Computed values

r2SCAN+rVV10 run on CaAs (space group P-62m) finished: enthalpy of formation = -1.29 eV/atom
r2SCAN+rVV10 run on HfScYSe5 (space group Cmc2_1) finished: enthalpy of formation = -1.83 eV/atom
r²SCAN run on Fe3C (iron carbide) (space group R-3c) finished: enthalpy of formation = 0.16 eV/atom; vs experiment: Fe3C (Pnma): formation enthalpy 25.1 kJ/mol (298 K)
r2SCAN+U run on Mn8Er7O24 (space group Pm) finished: enthalpy of formation = -2.92 eV/atom
r2SCAN+rVV10 run on Bi2SnBe (space group P4/nmm) finished: enthalpy of formation = 0.28 eV/atom
r2SCAN+rVV10 run on Sn2MgP2 (space group R-3m) finished: enthalpy of formation = -0.25 eV/atom
r²SCAN run on ZnAgBaO3 (space group Cmcm) finished: enthalpy of formation = -1.59 eV/atom
r2SCAN+rVV10 run on Sn2(PO4)F (space group P-1) finished: enthalpy of formation = -2.11 eV/atom
r2SCAN+rVV10 run on Bi7CoSc (space group R3m) finished: enthalpy of formation = -0.01 eV/atom
r2SCAN+rVV10 run on GeBPO5 (space group C2/c) finished: enthalpy of formation = -2.19 eV/atom
r2SCAN+rVV10 run on Bi2Se2S (space group Pnma) finished: enthalpy of formation = -0.43 eV/atom
r²SCAN run on FeBaTe3 (space group P1) finished: enthalpy of formation = -0.86 eV/atom